First-principles data

Formula & Symmetry & Theory & Result \\
\hline
AlHfY₂N & P4/mmm & r2SCAN meta-GGA & quadrupole coupling size (N) 0.845 MHz; highest NQR line (N) 0.633 MHz \\
ZnC₄N₂F₁₈As₂ & P2₁/c & r2SCAN+rVV10 & quadrupole coupling size (As) 31.9 MHz; highest NQR line (As) 16.4 MHz; field gradient Vzz (N) -5.58 ×10²¹ V/m²; field gradient's asymmetry (N) 0.06; quadrupole coupling size (N) 2.76 MHz; highest NQR line (N) 2.11 MHz \\
NaK₂Sb & P6₃/mmc & r2SCAN+rVV10 & quadrupole coupling size (Na) 4.47 MHz; highest NQR line (Na) 2.24 MHz; field gradient Vzz (Sb) 0.70 ×10²¹ V/m²; field gradient's asymmetry (Sb) 0.00; quadrupole coupling size (Sb) 9.20 MHz; highest NQR line (Sb) 2.76 MHz \\
RuAg₃O₃F₃ & R3 & r2SCAN meta-GGA & quadrupole coupling size (O) 3.59 MHz; highest NQR line (O) 0.966 MHz; field gradient Vzz (F) 9.12 ×10²¹ V/m²; field gradient's asymmetry (F) 0.45 \\